DFT results

Nb₄FeCu₃ (P4/mmm, #123) was studied in PBEsol, where its elastic constant C33 equals 248.8 GPa, its elastic constant C44 equals 98.93 GPa, its Poisson's ratio (Hill average) equals 0.366, its longitudinal speed of sound in a polycrystal equals 5.380 km/s, its transverse speed of sound in a polycrystal equals 2.475 km/s and its elastic Debye temperature equals 341.7 K.
Within SOGGA11, CaMgGe (P6̄2m, #189) is found to have an elastic constant C33 of 84.88 GPa, an elastic constant C44 of 35.45 GPa, a median energy of the optical transitions of 2.253 eV, a Poisson's ratio (Hill average) of 0.156, a longitudinal speed of sound in a polycrystal of 5.444 km/s and a transverse speed of sound in a polycrystal of 3.475 km/s.
BaTiV2O8 (P-3m1) was studied in r2SCAN, where its elastic constant C33 equals 101.1 GPa, its elastic constant C44 equals 33.11 GPa, its Poisson's ratio (Hill average) equals 0.303, its longitudinal speed of sound in a polycrystal equals 5.852 km/s, its transverse speed of sound in a polycrystal equals 3.111 km/s and its elastic Debye temperature equals 414.1 K.
FrKNaBi (P3̄m1, #164) was studied in r2SCAN, where its elastic constant C33 equals 11.17 GPa, its elastic constant C44 equals 7.24 GPa, its Poisson's ratio (Hill average) equals 0.230, its longitudinal speed of sound in a polycrystal equals 2.098 km/s, its transverse speed of sound in a polycrystal equals 1.242 km/s and its elastic Debye temperature equals 114.7 K.
Ta₂Ni₂AlIn (P4̄m2, #115) was studied in r2SCAN, where its elastic constant C33 equals 301.7 GPa, its elastic constant C44 equals 86.61 GPa, its Poisson's ratio (Hill average) equals 0.264, its longitudinal speed of sound in a polycrystal equals 5.303 km/s, its transverse speed of sound in a polycrystal equals 3.001 km/s and its elastic Debye temperature equals 389.4 K.
HfCr3Al2C2 (P3m1) was studied in HSE06, where its elastic constant C33 equals 318.7 GPa, its elastic constant C44 equals 160.3 GPa, its Poisson's ratio (Hill average) equals 0.205, its longitudinal speed of sound in a polycrystal equals 7.264 km/s, its transverse speed of sound in a polycrystal equals 4.426 km/s and its elastic Debye temperature equals 635.7 K.
Within r2SCAN, Hg₂PbSiP₄ (I4̄, #82) is found to have an elastic constant C33 of 93.50 GPa, an elastic constant C44 of 45.31 GPa, a Poisson's ratio (Hill average) of 0.289, a longitudinal speed of sound in a polycrystal of 4.129 km/s, a transverse speed of sound in a polycrystal of 2.249 km/s and an elastic Debye temperature of 259.1 K.
Zr2Sn (P63/mmc) was studied in HSE06, where its elastic constant C33 equals 237.5 GPa, its elastic constant C44 equals 55.10 GPa, its Poisson's ratio (Hill average) equals 0.264, its longitudinal speed of sound in a polycrystal equals 5.162 km/s, its transverse speed of sound in a polycrystal equals 2.925 km/s and its elastic Debye temperature equals 346.2 K.
Within HSE06, Sc₄RuFe (I422, #97) (external pressure of 4 GPa) is found to have an elastic constant C33 of 217.1 GPa, an elastic constant C44 of 6.88 GPa, a Poisson's ratio (Hill average) of 0.386, a longitudinal speed of sound in a polycrystal of 5.405 km/s, a transverse speed of sound in a polycrystal of 2.333 km/s and an elastic Debye temperature of 296.9 K.
Within PBEsol, Ti₃NbFe₂ (P4/mmm, #123) is found to have an elastic constant C33 of 249.9 GPa, an elastic constant C44 of 72.87 GPa, a Poisson's ratio (Hill average) of 0.331, a longitudinal speed of sound in a polycrystal of 6.293 km/s, a transverse speed of sound in a polycrystal of 3.165 km/s and an elastic Debye temperature of 439.0 K.
ZnSnCl₆ (R3̄, #148) was studied in PBEsol, where its elastic constant C33 equals 70.77 GPa, its elastic constant C44 equals 21.53 GPa, its Poisson's ratio (Hill average) equals 0.243, its longitudinal speed of sound in a polycrystal equals 3.848 km/s, its transverse speed of sound in a polycrystal equals 2.241 km/s and its elastic Debye temperature equals 261.4 K.
La₃RhTe₂ (I4/mmm, #139) was studied in PBEsol, where its elastic constant C33 equals 132.6 GPa, its elastic constant C44 equals 20.03 GPa, its Poisson's ratio (Hill average) equals 0.305, its longitudinal speed of sound in a polycrystal equals 3.644 km/s, its transverse speed of sound in a polycrystal equals 1.931 km/s and its elastic Debye temperature equals 205.3 K.
GaAl₂P₃ (P3m1, #156) was studied in PBEsol, where its elastic constant C33 equals 169.7 GPa, its elastic constant C44 equals 42.39 GPa, its Poisson's ratio (Hill average) equals 0.265, its Vickers hardness (empirical estimate) equals 7.269 GPa, its longitudinal speed of sound in a polycrystal equals 7.147 km/s and its transverse speed of sound in a polycrystal equals 4.042 km/s.
Within HSE06, Zr₃ReAl₃Si₂ (P6̄2m, #189) is found to have an elastic constant C33 of 261.8 GPa, an elastic constant C44 of 109.7 GPa, a Poisson's ratio (Hill average) of 0.219, a longitudinal speed of sound in a polycrystal of 6.236 km/s, a transverse speed of sound in a polycrystal of 3.739 km/s and an elastic Debye temperature of 477.1 K.
Within r2SCAN+D3(BJ), Ti₂SiBiTe₂ (P4̄m2, #115) is found to have an elastic constant C33 of 172.1 GPa, an elastic constant C44 of 41.13 GPa and a Poisson's ratio (Hill average) of 0.286.
Within r2SCAN, Ca₄SSe₃ (R3̄m, #166) is found to have an elastic constant C33 of 95.21 GPa, an elastic constant C44 of 43.82 GPa, a Poisson's ratio (Hill average) of 0.218, a longitudinal speed of sound in a polycrystal of 5.457 km/s, a transverse speed of sound in a polycrystal of 3.276 km/s and an elastic Debye temperature of 366.7 K.